- La2MnIr4Si3 in P-4m2, tetragonal: DFT-r2SCAN average Bader volume per La atom 19.5 Å3, average Bader volume per Mn atom 11.5 Å3, average Bader volume per Ir atom 22.9 Å3, average Bader volume per Si atom 12.0 Å3
- YbPd3B in Pm-3m, cubic: DFT-r2SCAN average Bader volume per Yb atom 14.8 Å3, average Bader volume per Pd atom 18.7 Å3, average Bader volume per B atom 7.2 Å3
- Cs2MgSiS4 in Fddd: r2SCAN+rVV10 average Bader volume per Cs atom 39.9 Å3, average Bader volume per Mg atom 6.0 Å3, average Bader volume per Si atom 5.7 Å3, average Bader volume per S atom 38.1 Å3
- Na4Si2Se5 in P-1, triclinic: DFT-r2SCAN average Bader volume per Na atom 10.0 Å3, average Bader volume per Si atom 11.1 Å3, average Bader volume per Se atom 41.2 Å3
- CoRhZnSn in F-43m, cubic: DFT-r2SCAN average Bader volume per Co atom 12.6 Å3, average Bader volume per Rh atom 17.6 Å3, average Bader volume per Zn atom 11.5 Å3, average Bader volume per Sn atom 15.9 Å3
- CrMnFeAl in R3m, rhombohedral: DFT-r2SCAN average Bader volume per Cr atom 12.3 Å3, average Bader volume per Mn atom 14.5 Å3, average Bader volume per Fe atom 15.7 Å3, average Bader volume per Al atom 9.1 Å3
- NiPdCu4 in P4/mmm, tetragonal: DFT-r2SCAN average Bader volume per Ni atom 11.2 Å3, average Bader volume per Pd atom 15.5 Å3, average Bader volume per Cu atom 11.1 Å3
- Mn3Zr3S8 in R-3m: DFT-r2SCAN average Bader volume per Mn atom 13.2 Å3, average Bader volume per Zr atom 13.1 Å3, average Bader volume per S atom 27.0 Å3
- ScRu2RhC in P4/mmm: DFT-r2SCAN average Bader volume per Sc atom 9.9 Å3, average Bader volume per Ru atom 16.5 Å3, average Bader volume per Rh atom 16.4 Å3, average Bader volume per C atom 7.4 Å3
- LiTaFeGe in F-43m, cubic: DFT-r2SCAN average Bader volume per Li atom 2.7 Å3, average Bader volume per Ta atom 15.6 Å3, average Bader volume per Fe atom 14.2 Å3, average Bader volume per Ge atom 17.7 Å3
- La4Sb3N2 in C2/m: r2SCAN+rVV10 average Bader volume per La atom 24.6 Å3, average Bader volume per Sb atom 44.6 Å3, average Bader volume per N atom 16.5 Å3
- Zr4V2Zn3C3 in C2/c, monoclinic: DFT-r2SCAN average Bader volume per Zr atom 14.0 Å3, average Bader volume per V atom 10.3 Å3, average Bader volume per Zn atom 20.7 Å3, average Bader volume per C atom 13.2 Å3
- Y2Mg3Al2 in Cmmm, orthorhombic: DFT-r2SCAN average Bader volume per Y atom 19.3 Å3, average Bader volume per Mg atom 23.9 Å3, average Bader volume per Al atom 28.4 Å3
- KYCuSe3 in P2_1/m, monoclinic: r2SCAN+rVV10 average Bader volume per K atom 21.0 Å3, average Bader volume per Y atom 14.9 Å3, average Bader volume per Cu atom 13.8 Å3, average Bader volume per Se atom 35.8 Å3
- Pd5Sn2 in Cccm: DFT-r2SCAN average Bader volume per Pd atom 16.9 Å3, average Bader volume per Sn atom 16.5 Å3
- Ba3CrTa2O9 in C2/m, monoclinic: r2SCAN+U average Bader volume per Ba atom 21.7 Å3, average Bader volume per Cr atom 9.8 Å3, average Bader volume per Ta atom 9.0 Å3, average Bader volume per O atom 13.0 Å3